triclinic TlAg₁₆Al₁₅Se₂₄S₈ [P1] by r2SCANh -> net magnetization 0.00 μB per atom
monoclinic LiAcMgN₂ [P2/m] by DFT-r2SCAN -> net magnetization 0.00 μB per atom